DFT results

Crystal, Case, Theory, Remark, Result
gas-phase F-loss channel [SiHF3]⁺ → [SiHF2]⁺ + F, -, ωB97M-V//ωB97X-D3(BJ), not checked against measurements, energy change on dissociation at 0 K 2.38 eV
SiH3* → SiH2* + H* on Si/Ti-terminated Ti5Si3(0001), -, optB88-vdW//rev-vdW-DF2, not checked against measurements; the program warned about an electronic state, reaction energy at infinite separation of the adsorbed species -0.61 eV
SiHCl_ads → SiCl_ads + H_ads on silicon-terminated TiSi2(111) with the C54 structure, -, RPBE//rev-vdW-DF2, -, activation barrier relative to the adsorbed reactant 0.70 eV
free-standing (010) slab of monoclinic (P21/c) HfO2 with 6 cation layers, "at -1.5% biaxial strain, bare", LDA on r2SCAN+rVV10 geometries, not checked against measurements, "surface energy γ (mean of both faces, relative to the equally strained crystal) 1.70 J/m^2; E − E_bulk(monoclinic P21/c, unstrained) 451.8 meV per cation; energy of the bulk counterpart under the same strain above the strain-free bulk P21/c phase -0.3 meV per cation; abs(E_vac(top face) − E_vac(bottom face)) 0.00 eV"